Relaxed structures from a DFT study of interstitial N at the Lomer edge dislocation in Ge (Fd-3m)

They can include metastable forms and reference structures, such as a clean host or a free molecule. Learned potentials proposed many of the starting structures, and made any amorphous part.

The defect in the dipole's cell (Ge560N), relaxed in r2SCAN:
561
Lattice="19.962 -20.1924 -2.0262 19.9653 20.1924 1.9898 0 0 16.0607" pbc="T T T"
N 30.611 -3.618 -0.127
Ge 20.046 -18.035 -0.018
Ge 22.15 -16.597 -0.02
Ge 18.187 -16.525 -0.017
Ge 20.497 -12.265 -0.021
Ge 24.483 -12.306 -0.012
Ge 16.594 -12.202 -0.018
Ge 12.661 -12.074 -0.016
Ge 26.546 -10.906 -0.005
Ge 10.645 -10.756 -0.012
Ge 14.669 -10.757 -0.017
Ge 18.568 -10.787 -0.018
Ge 22.505 -10.821 -0.022
Ge 8.641 -6.772 -0.009
Ge 12.642 -6.771 -0.014
Ge 16.524 -6.605 -0.017
Ge 20.403 -6.488 -0.022
Ge 24.445 -6.456 -0.026
Ge 28.468 -6.532 -0.018
Ge 32.75 -6.534 -0.02
Ge 10.641 -5.479 -0.009
Ge 6.774 -5.268 -0.008
Ge 14.51 -5.267 -0.012
Ge 18.364 -5.055 -0.019
Ge 22.349 -5.036 -0.024
Ge 26.431 -4.978 -0.027
Ge 34.785 -4.979 -0.034
Ge 9.395 -1.318 -0.01
Ge 11.888 -1.318 -0.008
Ge 5.632 -0.827 -0.003
Ge 15.65 -0.826 -0.015
Ge 1.603 -0.747 -0.002
Ge 19.684 -0.746 -0.019
Ge 23.722 -0.683 -0.023
Ge 37.498 -0.682 -0.037
Ge 27.742 -0.449 -0.026
Ge 33.482 -0.448 -0.033
Ge 30.615 -3.022 1.661
Ge 28.197 -1.882 1.942
Ge 33.026 -1.882 1.936
Ge 19.675 -19.444 1.988
Ge 22.328 -15.169 1.993
Ge 18.369 -15.112 1.989
Ge 24.415 -13.761 1.997
Ge 20.404 -13.688 1.988
Ge 16.525 -13.57 1.991
Ge 10.642 -9.42 1.995
Ge 14.668 -9.417 1.99
Ge 18.569 -9.393 1.989
Ge 22.508 -9.368 1.986
Ge 26.546 -9.406 2.007
Ge 30.609 -9.394 1.995
Ge 8.626 -8.102 1.999
Ge 12.66 -8.101 1.994
Ge 16.597 -7.975 1.991
Ge 20.499 -7.915 1.987
Ge 24.512 -7.925 1.986
Ge 28.553 -7.927 2.024
Ge 10.641 -4.178 1.998
Ge 6.864 -3.906 2
Ge 14.419 -3.906 1.995
Ge 18.175 -3.638 1.988
Ge 22.165 -3.597 1.981
Ge 26.29 -3.489 1.968
Ge 34.931 -3.49 1.962
Ge 8.868 -2.604 1.998
Ge 12.415 -2.605 2
Ge 5.184 -2.223 2.004
Ge 16.1 -2.221 1.993
Ge 20.057 -2.154 1.988
Ge 24.084 -2.108 1.978
Ge 37.135 -2.109 1.963
Ge 8.272 1.961 2.004
Ge 13.014 1.961 1.998
Ge 4.102 2.105 2.007
Ge 17.185 2.105 1.994
Ge 21.207 2.156 1.989
Ge 25.136 2.258 1.992
Ge 36.086 2.26 1.98
Ge 28.843 2.631 1.977
Ge 32.38 2.631 1.978
Ge 10.641 3.226 2.003
Ge 6.299 3.484 2.005
Ge 14.986 3.483 2
Ge 19.102 3.593 1.995
Ge 23.069 3.665 1.992
Ge 26.834 3.926 1.979
Ge 34.388 3.926 1.974
Ge 30.612 4.207 1.979
Ge 8.614 7.791 2.01
Ge 12.676 7.79 2.007
Ge 16.769 7.884 2.008
Ge 20.756 7.924 1.989
Ge 24.658 7.988 1.983
Ge 28.592 8.117 1.978
Ge 10.645 9.286 2.009
Ge 14.705 9.285 2.017
Ge 18.747 9.368 1.994
Ge 22.685 9.403 1.986
Ge 26.585 9.433 1.982
Ge 24.726 13.586 1.984
Ge 16.81 13.735 1.992
Ge 20.849 13.702 1.99
Ge 22.888 15.135 1.988
Ge 18.904 15.155 1.989
Ge 30.61 -4.74 3.752
Ge 20.041 -18.039 3.999
Ge 22.146 -16.6 3.999
Ge 18.18 -16.531 3.991
Ge 20.5 -12.263 3.997
Ge 24.492 -12.293 4.006
Ge 16.596 -12.2 3.998
Ge 12.662 -12.07 3.999
Ge 26.557 -10.883 4.016
Ge 10.644 -10.754 4.003
Ge 14.671 -10.755 3.999
Ge 18.57 -10.786 3.997
Ge 22.508 -10.817 3.996
Ge 8.641 -6.772 4.006
Ge 12.642 -6.771 4.001
Ge 16.525 -6.605 3.998
Ge 20.406 -6.486 3.993
Ge 24.444 -6.446 3.987
Ge 28.576 -6.312 3.953
Ge 32.643 -6.313 3.951
Ge 10.641 -5.479 4.005
Ge 6.774 -5.267 4.007
Ge 14.511 -5.267 4.003
Ge 18.365 -5.054 3.996
Ge 22.349 -5.029 3.991
Ge 26.419 -4.951 3.979
Ge 34.798 -4.953 3.973
Ge 9.395 -1.317 4.007
Ge 11.888 -1.318 4.008
Ge 5.63 -0.827 4.013
Ge 15.652 -0.826 4.001
Ge 1.597 -0.748 4.013
Ge 19.69 -0.748 3.997
Ge 23.736 -0.691 3.99
Ge 37.485 -0.692 3.975
Ge 27.811 -0.523 3.982
Ge 33.413 -0.522 3.975
Ge 7.859 0.547 4.012
Ge 13.423 0.547 4.006
Ge 3.753 0.689 4.014
Ge 17.532 0.688 4.002
Ge 21.578 0.747 3.996
Ge 25.592 0.851 3.989
Ge 35.631 0.852 3.977
Ge 29.364 1.333 3.981
Ge 31.861 1.333 3.982
Ge 10.644 4.755 4.016
Ge 6.431 4.941 4.017
Ge 14.857 4.94 4.011
Ge 18.924 5.021 4.007
Ge 22.884 5.077 3.997
Ge 26.744 5.282 3.988
Ge 34.477 5.284 3.983
Ge 30.611 5.502 3.987
Ge 8.59 6.284 4.02
Ge 12.697 6.283 4.018
Ge 16.835 6.428 4.017
Ge 20.848 6.502 4
Ge 24.731 6.62 3.992
Ge 28.61 6.791 3.988
Ge 32.613 6.792 3.983
Ge 14.709 10.783 4.03
Ge 18.745 10.822 4.001
Ge 22.683 10.798 3.994
Ge 26.583 10.773 3.989
Ge 24.656 12.215 3.991
Ge 12.702 12.264 4.048
Ge 16.741 12.265 4.003
Ge 20.754 12.274 3.997
Ge 19.09 16.594 3.995
Ge 23.075 16.552 3.996
Ge 21.196 18.037 3.994
Ge 30.611 -3.243 5.89
Ge 19.67 -19.45 6.003
Ge 22.331 -15.165 6.008
Ge 18.367 -15.118 6
Ge 20.403 -13.69 6.003
Ge 24.421 -13.75 6.013
Ge 16.525 -13.571 6.004
Ge 10.642 -9.419 6.01
Ge 14.669 -9.416 6.005
Ge 18.572 -9.391 6.004
Ge 22.515 -9.36 6
Ge 26.585 -9.338 5.999
Ge 30.608 -9.337 6.001
Ge 8.625 -8.102 6.014
Ge 12.661 -8.101 6.01
Ge 16.599 -7.974 6.006
Ge 20.502 -7.912 6.002
Ge 24.516 -7.91 6
Ge 28.598 -7.808 5.999
Ge 10.641 -4.179 6.013
Ge 6.863 -3.907 6.015
Ge 14.42 -3.907 6.01
Ge 18.177 -3.638 6.003
Ge 22.168 -3.595 5.999
Ge 26.29 -3.49 5.993
Ge 34.93 -3.492 5.986
Ge 8.868 -2.606 6.014
Ge 12.415 -2.607 6.015
Ge 5.183 -2.224 6.02
Ge 16.101 -2.222 6.009
Ge 20.059 -2.154 6.005
Ge 24.088 -2.108 6
Ge 37.13 -2.108 5.985
Ge 28.249 -1.947 5.977
Ge 32.972 -1.949 5.971
Ge 8.271 1.961 6.022
Ge 13.014 1.96 6.016
Ge 4.1 2.104 6.024
Ge 17.186 2.104 6.01
Ge 21.212 2.152 6.006
Ge 25.142 2.242 5.994
Ge 36.079 2.244 5.982
Ge 28.84 2.618 5.991
Ge 32.384 2.618 5.992
Ge 10.641 3.225 6.022
Ge 6.298 3.484 6.024
Ge 14.987 3.482 6.019
Ge 19.105 3.59 6.015
Ge 23.076 3.659 5.999
Ge 26.835 3.917 5.993
Ge 34.388 3.919 5.987
Ge 30.612 4.194 5.99
Ge 8.618 7.803 6.029
Ge 12.673 7.803 6.027
Ge 16.761 7.896 6.026
Ge 20.752 7.928 6.006
Ge 24.657 7.99 5.999
Ge 28.59 8.121 5.994
Ge 10.644 9.305 6.035
Ge 14.695 9.307 6.038
Ge 18.743 9.373 6.012
Ge 22.683 9.405 6.002
Ge 26.583 9.436 5.998
Ge 24.725 13.586 5.999
Ge 16.812 13.743 6.005
Ge 20.846 13.704 6.004
Ge 22.887 15.135 6.002
Ge 18.904 15.161 6.004
Ge 20.04 -18.041 8.009
Ge 22.143 -16.604 8.008
Ge 18.178 -16.535 8.003
Ge 20.503 -12.261 8.009
Ge 24.51 -12.267 8.012
Ge 16.597 -12.201 8.011
Ge 12.663 -12.072 8.012
Ge 10.645 -10.756 8.017
Ge 14.671 -10.756 8.012
Ge 18.571 -10.785 8.012
Ge 22.512 -10.811 8.009
Ge 26.582 -10.835 8.017
Ge 8.64 -6.772 8.022
Ge 12.642 -6.771 8.017
Ge 16.526 -6.605 8.014
Ge 20.407 -6.485 8.009
Ge 24.448 -6.44 8.008
Ge 28.59 -6.283 8.013
Ge 32.629 -6.284 8.011
Ge 10.641 -5.479 8.021
Ge 6.773 -5.268 8.023
Ge 14.511 -5.267 8.018
Ge 18.365 -5.054 8.012
Ge 22.35 -5.028 8.009
Ge 26.421 -4.944 8.014
Ge 34.797 -4.945 8.008
Ge 30.61 -4.702 8.026
Ge 9.395 -1.319 8.021
Ge 11.888 -1.319 8.023
Ge 5.63 -0.828 8.028
Ge 15.653 -0.828 8.016
Ge 1.595 -0.748 8.028
Ge 19.691 -0.747 8.012
Ge 23.742 -0.689 8.009
Ge 37.478 -0.689 7.994
Ge 27.825 -0.54 7.999
Ge 33.398 -0.541 7.991
Ge 7.859 0.544 8.027
Ge 13.424 0.544 8.021
Ge 3.752 0.686 8.029
Ge 17.533 0.686 8.016
Ge 21.583 0.742 8.011
Ge 25.608 0.844 7.988
Ge 35.614 0.844 7.976
Ge 29.366 1.324 7.995
Ge 31.859 1.324 7.996
Ge 10.644 4.761 8.031
Ge 6.433 4.947 8.032
Ge 14.855 4.945 8.026
Ge 18.92 5.025 8.023
Ge 22.886 5.072 8.005
Ge 26.743 5.28 7.999
Ge 34.477 5.282 7.994
Ge 30.611 5.501 7.992
Ge 8.591 6.294 8.036
Ge 12.695 6.293 8.034
Ge 16.83 6.439 8.032
Ge 20.849 6.5 8.013
Ge 24.73 6.619 8.005
Ge 28.609 6.789 7.999
Ge 32.613 6.79 7.994
Ge 18.738 10.83 8.016
Ge 22.68 10.8 8.008
Ge 26.581 10.775 8.005
Ge 14.67 10.853 8.02
Ge 24.654 12.217 8.007
Ge 16.737 12.28 8.018
Ge 20.75 12.277 8.012
Ge 12.656 12.383 8.023
Ge 19.086 16.596 8.013
Ge 23.073 16.552 8.011
Ge 21.194 18.036 8.01
Ge 19.677 -19.446 10.019
Ge 22.329 -15.167 10.01
Ge 18.366 -15.118 10.011
Ge 24.416 -13.756 10.005
Ge 20.402 -13.69 10.013
Ge 16.524 -13.571 10.018
Ge 10.642 -9.421 10.025
Ge 14.669 -9.417 10.02
Ge 18.572 -9.391 10.02
Ge 22.515 -9.36 10.017
Ge 26.591 -9.327 10.032
Ge 30.608 -9.336 10.033
Ge 8.625 -8.103 10.029
Ge 12.66 -8.102 10.025
Ge 16.598 -7.975 10.022
Ge 20.502 -7.912 10.018
Ge 24.516 -7.908 10.019
Ge 10.641 -4.179 10.029
Ge 6.863 -3.907 10.031
Ge 14.42 -3.907 10.026
Ge 18.176 -3.638 10.019
Ge 22.167 -3.593 10.016
Ge 26.3 -3.471 10.019
Ge 34.921 -3.471 10.013
Ge 8.868 -2.606 10.029
Ge 12.415 -2.607 10.03
Ge 5.184 -2.224 10.035
Ge 16.1 -2.223 10.024
Ge 20.058 -2.155 10.02
Ge 24.089 -2.112 10.019
Ge 37.13 -2.113 10.003
Ge 28.28 -1.956 9.99
Ge 32.94 -1.955 9.984
Ge 8.271 1.959 10.034
Ge 13.015 1.958 10.028
Ge 4.1 2.103 10.036
Ge 17.187 2.103 10.023
Ge 21.213 2.148 10.017
Ge 25.143 2.243 9.991
Ge 36.077 2.243 9.98
Ge 28.843 2.624 9.998
Ge 32.38 2.624 9.999
Ge 10.642 3.223 10.032
Ge 6.298 3.482 10.034
Ge 14.987 3.48 10.029
Ge 19.11 3.585 10.023
Ge 23.077 3.656 10.01
Ge 26.835 3.918 10.005
Ge 34.388 3.919 9.999
Ge 30.611 4.201 9.997
Ge 8.623 7.825 10.038
Ge 12.667 7.824 10.035
Ge 16.742 7.923 10.031
Ge 20.75 7.928 10.019
Ge 24.656 7.99 10.012
Ge 28.591 8.119 10.006
Ge 10.645 9.34 10.041
Ge 14.669 9.356 10.038
Ge 18.74 9.377 10.024
Ge 22.681 9.406 10.016
Ge 26.583 9.435 10.012
Ge 24.724 13.586 10.015
Ge 16.808 13.75 10.027
Ge 20.845 13.705 10.021
Ge 22.886 15.136 10.019
Ge 18.903 15.163 10.022
Ge 28.611 -7.79 10.05
Ge 30.612 -3.307 10.224
Ge 33.446 -0.497 11.949
Ge 20.046 -18.035 12.024
Ge 22.149 -16.597 12.022
Ge 18.185 -16.527 12.019
Ge 20.497 -12.266 12.023
Ge 24.487 -12.3 12.009
Ge 16.595 -12.202 12.026
Ge 12.662 -12.075 12.027
Ge 26.55 -10.894 12
Ge 10.645 -10.757 12.032
Ge 14.669 -10.757 12.028
Ge 18.568 -10.787 12.026
Ge 22.505 -10.82 12.02
Ge 8.641 -6.773 12.037
Ge 12.642 -6.772 12.032
Ge 16.525 -6.605 12.029
Ge 20.405 -6.485 12.025
Ge 24.447 -6.442 12.029
Ge 10.641 -5.48 12.036
Ge 6.774 -5.268 12.038
Ge 14.511 -5.267 12.033
Ge 18.364 -5.054 12.027
Ge 22.349 -5.029 12.027
Ge 26.422 -4.944 12.034
Ge 34.795 -4.946 12.027
Ge 9.395 -1.319 12.036
Ge 11.888 -1.319 12.037
Ge 5.63 -0.828 12.042
Ge 15.652 -0.828 12.031
Ge 1.598 -0.749 12.044
Ge 19.689 -0.748 12.027
Ge 23.733 -0.692 12.024
Ge 37.487 -0.691 12.008
Ge 27.777 -0.496 11.953
Ge 7.859 0.545 12.041
Ge 13.424 0.545 12.035
Ge 3.754 0.687 12.043
Ge 17.531 0.687 12.03
Ge 21.578 0.744 12.028
Ge 25.579 0.863 12.001
Ge 35.645 0.864 11.99
Ge 29.361 1.332 12.004
Ge 31.863 1.331 12.005
Ge 10.644 4.76 12.036
Ge 6.433 4.946 12.038
Ge 14.856 4.944 12.033
Ge 18.923 5.022 12.024
Ge 22.888 5.072 12.017
Ge 26.744 5.28 12.012
Ge 34.477 5.281 12.007
Ge 30.611 5.5 12.005
Ge 8.591 6.292 12.037
Ge 12.695 6.291 12.034
Ge 16.834 6.434 12.023
Ge 20.851 6.499 12.024
Ge 24.731 6.619 12.019
Ge 28.61 6.789 12.013
Ge 32.613 6.79 12.008
Ge 18.738 10.829 12.033
Ge 22.68 10.8 12.024
Ge 26.582 10.773 12.02
Ge 24.654 12.216 12.022
Ge 16.736 12.282 12.037
Ge 20.75 12.278 12.028
Ge 19.087 16.597 12.031
Ge 23.073 16.552 12.027
Ge 21.194 18.036 12.026
Ge 28.549 -6.352 12.146
Ge 32.67 -6.352 12.144
Ge 14.664 10.864 12.054
Ge 12.642 12.402 12.074
Ge 30.61 -4.98 12.824
Ge 19.686 -19.44 14.033
Ge 22.331 -15.166 14.031
Ge 18.366 -15.118 14.031
Ge 24.419 -13.755 14.028
Ge 20.402 -13.691 14.031
Ge 16.525 -13.571 14.034
Ge 26.509 -9.455 14.025
Ge 10.642 -9.421 14.04
Ge 14.666 -9.418 14.035
Ge 18.566 -9.394 14.034
Ge 22.502 -9.369 14.03
Ge 30.609 -9.396 14.036
Ge 8.626 -8.103 14.045
Ge 12.659 -8.102 14.04
Ge 16.594 -7.976 14.037
Ge 28.493 -7.994 14.037
Ge 20.494 -7.916 14.032
Ge 24.506 -7.931 14.028
Ge 10.641 -4.179 14.044
Ge 6.863 -3.907 14.046
Ge 14.42 -3.907 14.04
Ge 18.176 -3.638 14.034
Ge 22.167 -3.593 14.032
Ge 26.296 -3.477 14.038
Ge 34.924 -3.479 14.032
Ge 8.868 -2.606 14.044
Ge 12.415 -2.607 14.045
Ge 5.184 -2.223 14.05
Ge 16.1 -2.222 14.039
Ge 20.058 -2.153 14.036
Ge 24.088 -2.106 14.039
Ge 37.132 -2.104 14.022
Ge 28.147 -1.799 14.015
Ge 33.075 -1.8 14.01
Ge 8.272 1.961 14.048
Ge 13.014 1.961 14.042
Ge 4.102 2.105 14.05
Ge 17.185 2.104 14.036
Ge 21.208 2.155 14.031
Ge 25.138 2.254 14.013
Ge 36.084 2.256 14.002
Ge 28.843 2.626 14.011
Ge 32.38 2.625 14.012
Ge 10.641 3.226 14.045
Ge 6.299 3.485 14.046
Ge 14.986 3.483 14.041
Ge 19.102 3.594 14.036
Ge 23.072 3.662 14.027
Ge 26.836 3.923 14.021
Ge 34.387 3.923 14.016
Ge 30.612 4.203 14.013
Ge 8.617 7.801 14.045
Ge 12.673 7.8 14.042
Ge 16.766 7.89 14.028
Ge 20.756 7.924 14.033
Ge 24.658 7.989 14.026
Ge 28.592 8.117 14.022
Ge 10.644 9.303 14.047
Ge 14.702 9.297 14.022
Ge 18.746 9.369 14.037
Ge 22.685 9.404 14.03
Ge 26.585 9.433 14.027
Ge 24.726 13.585 14.03
Ge 16.809 13.747 14.048
Ge 20.847 13.704 14.037
Ge 22.887 15.135 14.033
Ge 18.904 15.162 14.039
Ge 30.612 -2.766 14.236
Ge 30.608 -5.438 15.434
Ge 17.528 0.69 16.046
Ge 21.569 0.751 16.041
Ge 25.553 0.888 16.038
Ge 35.671 0.89 16.025
Ge 29.36 1.347 16.027
Ge 31.863 1.346 16.028
Ge 18.921 5.024 16.045
Ge 22.888 5.071 16.038
Ge 26.743 5.282 16.03
Ge 34.478 5.282 16.025
Ge 30.611 5.497 16.025
Ge 16.831 6.435 16.048
Ge 20.851 6.498 16.042
Ge 24.73 6.62 16.035
Ge 28.611 6.789 16.031
Ge 32.612 6.79 16.026
Ge 14.747 10.736 16.047
Ge 18.752 10.82 16.046
Ge 22.687 10.797 16.039
Ge 26.584 10.772 16.035
Ge 24.658 12.215 16.037
Ge 16.748 12.26 16.047
Ge 20.758 12.273 16.042
Ge 19.087 16.597 16.047
Ge 23.074 16.552 16.042
Ge 21.195 18.038 16.042
Ge 7.861 0.548 16.056
Ge 13.422 0.548 16.05
Ge 3.758 0.69 16.059
Ge 10.644 4.758 16.054
Ge 6.431 4.942 16.056
Ge 14.857 4.941 16.05
Ge 8.589 6.286 16.055
Ge 12.698 6.285 16.053
Ge 12.762 12.197 16.061
